Computed values

[DFT-r2SCAN] amorphous form of InGaZnO₄, O atom (bonded to 2 In and 1 Ga; 3.44 Å from the defect) at interstitial H (charge -1; as H on metal; nearest metals Ga at 1.6 Å, In at 2.1 Å, In at 2.7 Å, Zn at 3.3 Å and In at 3.4 Å) (remark: not checked against measurements; a learned potential made the glass; usually not the lowest form at this charge; without the cell's charged background, about 0.2 eV higher per unit of positive charge; with the core hole its sign may differ): initial-state O 1s core-level binding energy shift relative to the O average in the defect-free film = 0.06 eV, O 1s binding energy shift without final-state effects, relative to the same atom in the absence of the defect = 0.11 eV
[DFT-r2SCAN] amorphous multicomponent oxide with In, Ga and Zn cations in a mole ratio of 5:1:6, O atom (neighbours In at 2.05 Å (which has 5 O), In at 2.15 Å (5 O), In at 2.31 Å (6 O), In at 2.54 Å (6 O); 2.59 Å from the defect) at an O vacancy (charge +2; the missing O was bonded to 3 In and 1 Zn; nearest metals In at 2.4 Å, In at 2.5 Å, Zn at 2.7 Å, In at 2.9 Å and Zn at 3.1 Å) (remark: not checked against measurements; a learned potential made the glass; without the cell's charged background, about 0.2 eV higher per unit of positive charge; with the core hole its sign may differ): initial-state O 1s core-level binding energy shift relative to the O average in the defect-free film = 0.71 eV, O 1s binding energy shift without final-state effects, relative to the same atom in the absence of the defect = 0.54 eV
[DFT-r2SCAN] amorphous multicomponent oxide with In, Ga and Zn cations in a mole ratio of 4:1:1, O atom (bonded to 4 In; 2.06 Å from the defect) at interstitial H (charge -1; as a hydroxyl; nearest metals Ga at 2.4 Å, In at 2.6 Å, In at 2.7 Å, In at 2.8 Å and In at 3.2 Å) (remark: not checked against measurements; a learned potential made the glass; metals trap two of the electrons, and in HSE06 such forms are almost never as stable as charge +1; includes a lasting rearrangement of the glass; without the cell's charged background, about 0.2 eV higher per unit of positive charge; with the core hole its sign may differ): initial-state O 1s core-level binding energy shift relative to the O average in the defect-free film = 0.77 eV, O 1s binding energy shift without final-state effects, relative to the same atom in the absence of the defect = 0.08 eV
[DFT-r2SCAN] amorphous multicomponent oxide with In, Ga and Zn cations in a mole ratio of 1:1:2, O atom (bonded to 1 In and 3 Zn; 3.09 Å from the defect) at an O vacancy (charge 0; the missing O was bonded to 1 In and 3 Zn; nearest metals In at 1.6 Å, Zn at 1.8 Å, Zn at 2.3 Å, Zn at 2.4 Å and Ga at 3.6 Å) (remark: not checked against measurements; a learned potential made the glass; with the core hole its sign may differ): initial-state O 1s core-level binding energy shift relative to the O average in the defect-free film = 0.34 eV, O 1s binding energy shift without final-state effects, relative to the same atom in the absence of the defect = 0.29 eV
[DFT-r2SCAN] amorphous multicomponent oxide with In, Ga and Zn cations in a mole ratio of 10:1:1, O atom (bonded to 3 In and 1 Zn; 2.80 Å from the defect) at interstitial H (charge +1; as a hydroxyl; nearest metals Zn at 2.2 Å, In at 2.6 Å, In at 2.7 Å, In at 2.8 Å and In at 2.9 Å) (remark: not checked against measurements; a learned potential made the glass; without the cell's charged background, about 0.2 eV higher per unit of positive charge; with the core hole its sign may differ): initial-state O 1s core-level binding energy shift relative to the O average in the defect-free film = 0.47 eV, O 1s binding energy shift without final-state effects, relative to the same atom in the absence of the defect = 0.31 eV
[DFT-r2SCAN] amorphous indium gallium oxide with an atomic In:Ga ratio of 3:1, O atom (bonded to 4 In; 2.91 Å from the defect) at an O vacancy holding two H (charge +2; as one H on metal and a hydroxyl; the missing O was bonded to 2 In and 2 Ga; nearest metals Ga at 2.0 Å, In at 2.2 Å, Ga at 2.2 Å, In at 2.7 Å and Ga at 3.4 Å) (remark: not checked against measurements; a learned potential made the glass; without the cell's charged background, about 0.2 eV higher per unit of positive charge; with the core hole its sign may differ): initial-state O 1s core-level binding energy shift relative to the O average in the defect-free film = 0.36 eV, O 1s binding energy shift without final-state effects, relative to the same atom in the absence of the defect = 0.18 eV
[DFT-r2SCAN] amorphous multicomponent oxide with In, Ga and Zn cations in a mole ratio of 4:2:3, O atom (bonded to 3 In; 2.65 Å from the defect) at interstitial H (charge +1; as a hydroxyl; nearest metals In at 2.6 Å, In at 2.6 Å, In at 2.7 Å, Ga at 2.8 Å and In at 3.0 Å) (remark: not checked against measurements; a learned potential made the glass; without the cell's charged background, about 0.2 eV higher per unit of positive charge; with the core hole its sign may differ): initial-state O 1s core-level binding energy shift relative to the O average in the defect-free film = -0.18 eV, O 1s binding energy shift without final-state effects, relative to the same atom in the absence of the defect = 0.15 eV
[DFT-r2SCAN] amorphous form of In₂O₃, O atom (bonded to 3 In; 3.05 Å from the defect) at interstitial H (charge +1; as a hydroxyl; nearest metals In at 2.7 Å, In at 2.8 Å, In at 3.1 Å, In at 3.2 Å and In at 3.2 Å) (remark: not checked against measurements; a learned potential made the glass; includes a lasting rearrangement of the glass; without the cell's charged background, about 0.2 eV higher per unit of positive charge; with the core hole its sign may differ): initial-state O 1s core-level binding energy shift relative to the O average in the defect-free film = -0.06 eV, O 1s binding energy shift without final-state effects, relative to the same atom in the absence of the defect = 0.23 eV
[DFT-r2SCAN] amorphous form of Ga₂O₃, O atom (bonded to 2 Ga; to 3 Ga without the defect; 2.11 Å from the defect) at an O vacancy (charge +2; the missing O was bonded to 3 Ga; nearest metals Ga at 1.9 Å, Ga at 2.0 Å, Ga at 2.1 Å, Ga at 2.7 Å and Ga at 2.9 Å) (remark: not checked against measurements; a learned potential made the glass; without the cell's charged background, about 0.2 eV higher per unit of positive charge; with the core hole its sign may differ): initial-state O 1s core-level binding energy shift relative to the O average in the defect-free film = -0.02 eV, O 1s binding energy shift without final-state effects, relative to the same atom in the absence of the defect = 0.21 eV
[DFT-r2SCAN] amorphous gallium zinc oxide with an atomic Ga:Zn ratio of 1:2, O atom (bonded to 4 Zn; 3.30 Å from the defect) at an O vacancy holding one H (charge +1; as H on metal; the missing O was bonded to 2 Ga and 1 Zn; nearest metals Ga at 1.7 Å, Zn at 2.9 Å, Ga at 3.0 Å, Zn at 3.4 Å and Zn at 3.4 Å) (remark: not checked against measurements; a learned potential made the glass; without the cell's charged background, about 0.2 eV higher per unit of positive charge; with the core hole its sign may differ): initial-state O 1s core-level binding energy shift relative to the O average in the defect-free film = 0.01 eV, O 1s binding energy shift without final-state effects, relative to the same atom in the absence of the defect = -0.10 eV
[DFT-r2SCAN] amorphous multicomponent oxide with In, Ga and Zn cations in a mole ratio of 2:1:2, O atom (bonded to 1 In, 1 Ga and 1 Zn; 2.37 Å from the defect) at an O vacancy holding two H (charge 0; as two H on metals; the missing O was bonded to 1 In, 1 Ga and 2 Zn; nearest metals Zn at 2.0 Å, Zn at 2.0 Å, Ga at 2.5 Å, In at 2.8 Å and Zn at 3.1 Å) (remark: not checked against measurements; a learned potential made the glass; includes a lasting rearrangement of the glass; with the core hole its sign may differ): initial-state O 1s core-level binding energy shift relative to the O average in the defect-free film = 0.09 eV, O 1s binding energy shift without final-state effects, relative to the same atom in the absence of the defect = -0.32 eV
[DFT-r2SCAN] amorphous multicomponent oxide with In, Ga and Zn cations in a mole ratio of 5:1:3, O atom (bonded to 2 In and 1 Zn; to 2 In and 2 Zn without the defect; 2.80 Å from the defect) at an O vacancy holding one H (charge +1; as H on metal; the missing O was bonded to 3 In and 1 Zn; nearest metals Zn at 1.8 Å, In at 2.2 Å, In at 2.3 Å, In at 2.5 Å and In at 3.6 Å) (remark: not checked against measurements; a learned potential made the glass; without the cell's charged background, about 0.2 eV higher per unit of positive charge; with the core hole its sign may differ): initial-state O 1s core-level binding energy shift relative to the O average in the defect-free film = -0.26 eV, O 1s binding energy shift without final-state effects, relative to the same atom in the absence of the defect = -0.03 eV
[DFT-r2SCAN] amorphous gallium zinc oxide with an atomic Ga:Zn ratio of 2:1, O atom (bonded to 3 Ga; 2.52 Å from the defect) at interstitial H (charge +1; as a hydroxyl; nearest metals Ga at 2.2 Å, Ga at 2.3 Å, Ga at 2.6 Å, Ga at 2.8 Å and Ga at 3.4 Å) (remark: not checked against measurements; a learned potential made the glass; without the cell's charged background, about 0.2 eV higher per unit of positive charge; with the core hole its sign may differ): initial-state O 1s core-level binding energy shift relative to the O average in the defect-free film = -0.11 eV, O 1s binding energy shift without final-state effects, relative to the same atom in the absence of the defect = -0.19 eV
[DFT-r2SCAN] amorphous In-Ga-Zn oxide (In:Ga:Zn = 1:3:6), O atom (bonded to 1 Ga and 3 Zn; 2.96 Å from the defect) at an O vacancy holding one H (charge -1; as H on metal; the missing O was bonded to 1 Ga and 3 Zn; nearest metals Ga at 1.8 Å, Zn at 1.9 Å, Zn at 2.2 Å, Zn at 2.6 Å and Zn at 3.3 Å) (remark: not checked against measurements; a learned potential made the glass; metals trap two of the electrons, and in HSE06 such forms are almost never as stable as charge +1; without the cell's charged background, about 0.2 eV higher per unit of positive charge; with the core hole its sign may differ): initial-state O 1s core-level binding energy shift relative to the O average in the defect-free film = 0.52 eV, O 1s binding energy shift without final-state effects, relative to the same atom in the absence of the defect = 0.33 eV
[DFT-r2SCAN] amorphous indium zinc oxide with an atomic In:Zn ratio of 1:1, O atom (bonded to 2 In and 2 Zn; 2.74 Å from the defect) at an O vacancy holding one H (charge +1; as H on metal; the missing O was bonded to 1 In and 3 Zn; nearest metals Zn at 1.9 Å, Zn at 2.0 Å, Zn at 2.2 Å, In at 2.4 Å and Zn at 3.0 Å) (remark: not checked against measurements; a learned potential made the glass; without the cell's charged background, about 0.2 eV higher per unit of positive charge; with the core hole its sign may differ): initial-state O 1s core-level binding energy shift relative to the O average in the defect-free film = 0.26 eV, O 1s binding energy shift without final-state effects, relative to the same atom in the absence of the defect = 0.35 eV
[DFT-r2SCAN] amorphous multicomponent oxide with In, Ga and Zn cations in a mole ratio of 1:1:4, O atom (bonded to 1 Ga and 3 Zn; 3.11 Å from the defect) at an O vacancy holding one H (charge +1; as H on metal; the missing O was bonded to 1 In, 1 Ga and 1 Zn; nearest metals In at 1.8 Å, Zn at 2.5 Å, Ga at 2.6 Å, In at 3.2 Å and Zn at 3.4 Å) (remark: not checked against measurements; a learned potential made the glass; without the cell's charged background, about 0.2 eV higher per unit of positive charge; with the core hole its sign may differ): initial-state O 1s core-level binding energy shift relative to the O average in the defect-free film = 0.76 eV, O 1s binding energy shift without final-state effects, relative to the same atom in the absence of the defect = 0.12 eV
[DFT-r2SCAN] amorphous indium gallium oxide with an atomic In:Ga ratio of 1:1, O atom (bonded to 2 In and 1 Ga; 3.97 Å from the defect) at an O vacancy holding two H (charge +2; as one H on metal and a hydroxyl; the missing O was bonded to 2 In and 1 Ga; nearest metals Ga at 1.9 Å, In at 2.3 Å, In at 2.3 Å, Ga at 3.6 Å and In at 3.7 Å) (remark: not checked against measurements; a learned potential made the glass; without the cell's charged background, about 0.2 eV higher per unit of positive charge; with the core hole its sign may differ): initial-state O 1s core-level binding energy shift relative to the O average in the defect-free film = -0.63 eV, O 1s binding energy shift without final-state effects, relative to the same atom in the absence of the defect = 0.07 eV
[DFT-r2SCAN] amorphous indium zinc oxide with an atomic In:Zn ratio of 1:3, O atom (bonded to 2 In and 1 Zn; 3.23 Å from the defect) at interstitial H (charge -1; as H on metal; nearest metals Zn at 1.7 Å, In at 1.9 Å, Zn at 2.6 Å, Zn at 2.8 Å and Zn at 3.2 Å) (remark: not checked against measurements; a learned potential made the glass; usually not the lowest form at this charge; without the cell's charged background, about 0.2 eV higher per unit of positive charge; with the core hole its sign may differ): initial-state O 1s core-level binding energy shift relative to the O average in the defect-free film = -0.21 eV, O 1s binding energy shift without final-state effects, relative to the same atom in the absence of the defect = 0.09 eV
[DFT-r2SCAN] amorphous In-Ga-Zn oxide (In:Ga:Zn = 1:2:1), O atom (bonded to 1 In, 1 Ga and 1 Zn; 3.00 Å from the defect) at an O vacancy (charge 0; the missing O was bonded to 1 Ga and 3 Zn; nearest metals Zn at 1.5 Å, Zn at 1.6 Å, Zn at 1.6 Å, Ga at 2.7 Å and In at 3.5 Å) (remark: not checked against measurements; a learned potential made the glass; with the core hole its sign may differ): initial-state O 1s core-level binding energy shift relative to the O average in the defect-free film = 0.05 eV, O 1s binding energy shift without final-state effects, relative to the same atom in the absence of the defect = -0.08 eV
[DFT-r2SCAN] amorphous multicomponent oxide with In, Ga and Zn cations in a mole ratio of 3:1:2, O atom (bonded to 1 In and 3 Zn; to 1 In and 4 Zn without the defect; 2.91 Å from the defect) at an O vacancy holding one H (charge -1; as H on metal; the missing O was bonded to 2 In, 1 Ga and 1 Zn; nearest metals Zn at 1.9 Å, Ga at 2.0 Å, In at 2.1 Å, In at 2.4 Å and Ga at 3.4 Å) (remark: not checked against measurements; a learned potential made the glass; it may ionize in a larger cell; metals trap two of the electrons, and in HSE06 such forms are almost never as stable as charge +1; without the cell's charged background, about 0.2 eV higher per unit of positive charge; with the core hole its sign may differ): initial-state O 1s core-level binding energy shift relative to the O average in the defect-free film = 0.02 eV, O 1s binding energy shift without final-state effects, relative to the same atom in the absence of the defect = 0.15 eV
[DFT-r2SCAN] amorphous multicomponent oxide with In, Ga and Zn cations in a mole ratio of 2:2:1, O atom (bonded to 1 In and 2 Ga; 3.57 Å from the defect) at interstitial H (charge -1; as a hydroxyl; nearest metals Ga at 2.4 Å, Zn at 2.4 Å, Ga at 2.6 Å, In at 2.8 Å and Zn at 2.9 Å) (remark: not checked against measurements; a learned potential made the glass; it may ionize in a larger cell; metals trap two of the electrons, and in HSE06 such forms are almost never as stable as charge +1; without the cell's charged background, about 0.2 eV higher per unit of positive charge; with the core hole its sign may differ): initial-state O 1s core-level binding energy shift relative to the O average in the defect-free film = -0.35 eV, O 1s binding energy shift without final-state effects, relative to the same atom in the absence of the defect = -0.33 eV
[DFT-r2SCAN] amorphous multicomponent oxide with In, Ga and Zn cations in a mole ratio of 2:1:1, O atom (bonded to 2 In and 2 Zn; 2.88 Å from the defect) at an O vacancy holding one H (charge -1; as H on metal; the missing O was bonded to 2 In and 1 Ga; nearest metals In at 1.9 Å, Ga at 2.1 Å, In at 2.3 Å, Zn at 2.7 Å and Zn at 3.2 Å) (remark: not checked against measurements; a learned potential made the glass; it may ionize in a larger cell; metals trap two of the electrons, and in HSE06 such forms are almost never as stable as charge +1; without the cell's charged background, about 0.2 eV higher per unit of positive charge; with the core hole its sign may differ): initial-state O 1s core-level binding energy shift relative to the O average in the defect-free film = 0.23 eV, O 1s binding energy shift without final-state effects, relative to the same atom in the absence of the defect = 0.01 eV
[DFT-r2SCAN] amorphous multicomponent oxide with In, Ga and Zn cations in a mole ratio of 2:3:1, O atom (bonded to 1 In and 2 Ga; 3.06 Å from the defect) at an O vacancy (charge +2; the missing O was bonded to 2 Ga and 1 Zn; nearest metals Zn at 1.6 Å, Ga at 2.4 Å, Ga at 2.7 Å, Zn at 3.5 Å and Ga at 3.5 Å) (remark: not checked against measurements; a learned potential made the glass; without the cell's charged background, about 0.2 eV higher per unit of positive charge; with the core hole its sign may differ): initial-state O 1s core-level binding energy shift relative to the O average in the defect-free film = 0.04 eV, O 1s binding energy shift without final-state effects, relative to the same atom in the absence of the defect = 0.54 eV
[DFT-r2SCAN] amorphous gallium zinc oxide with an atomic Ga:Zn ratio of 5:1, O atom (bonded to 4 Ga; 3.04 Å from the defect) at interstitial H (charge -1; as H on metal; nearest metals Ga at 1.5 Å, Ga at 2.0 Å, Ga at 3.2 Å, Zn at 3.3 Å and Ga at 3.6 Å) (remark: not checked against measurements; a learned potential made the glass; usually not the lowest form at this charge; includes a lasting rearrangement of the glass; without the cell's charged background, about 0.2 eV higher per unit of positive charge; with the core hole its sign may differ): initial-state O 1s core-level binding energy shift relative to the O average in the defect-free film = 0.19 eV, O 1s binding energy shift without final-state effects, relative to the same atom in the absence of the defect = 0.15 eV